{"formula": "tantalum(IV) selenide", "sg": "P6_3/mmc, hexagonal", "xc": "r2SCAN+rVV10", "energy of exfoliation [meV/Å²]": 22.1, "per-atom exfoliation energy [meV per atom]": 76, "single-layer ionization energy (IE) [eV]": 5.69}
{"formula": "Ba3Al(BO3)3", "sg": "R-3, rhombohedral", "case": "O_i defect", "xc": "r2SCAN with HSE06 band edges", "no-phonon line energy for electron trapping by the defect in charge state -1 [eV]": 3.60, "Franck-Condon shift dFC for capture of an electron by a center of charge -1 [eV]": 1.63, "average vibrational quantum for electron capture by a centre of charge -1 [meV]": 82, "lower-bound estimate of the Huang–Rhys parameter S for electron trapping in charge state -1": 19.8, "classical activation energy for non-radiative electron capture by a centre of charge -1 [eV]": 0.59, "emission peak energy for radiative electron capture in charge state -1 [eV]": 1.97}
{"formula": "BaLa2ZnS5", "sg": "I4/mcm, tetragonal", "case": "Zr_La defect, in the growth limit that most favours this defect", "xc": "r2SCAN with HSE06 band edges", "remark": "further charges may be stable", "charge-state +1 formation energy (EF at the VB maximum) [eV]": -0.44, "charge-state 0 formation energy (EF at the VB maximum) [eV]": 1.21, "charge-state -1 formation energy (EF at the VB maximum) [eV]": 3.94}
{"formula": "indium(II) telluride", "sg": "R-3m, rhombohedral", "case": "Sb_Te defect", "xc": "HSE06 hybrid DFT", "acceptor level (−/0) above Ev [eV]": 0.03, "acceptor level (−/0) below Ec [eV]": 0.93}